First-principles data

formula  space group  system  functional  frequency of the lowest Γ-point optical mode (negative values denote imaginary frequencies) [cm-1]
Ag1 Mo1  P-6m2, no. 187  -  PBEsol  97.24
Bi2 Ge1 Te4  -  2D sheet  PW91  24.69
ordered ZnSe0.5Te0.5  P3m1, no. 156  -  PBEsol  43.27
ordered In0.25Al0.75N  P3m1, no. 156  uniaxially strained by -2.4% along [0001]  PBEsol  93.65